Formula, Space group, System, Functional, Remark, Formation energy from the elements [eV per atom], observed
Au5Sn, "R32, rhombohedral", -, LAK, doubtful: it includes the strain energy of another functional's geometry, 0.09, "formation enthalpy -34.8 kJ/mol (ζ′, hcp)"
ordered Nb2Se1.5S1.5, "P-1, triclinic", 2/2 superlattice, HSE06, -, -1.12, -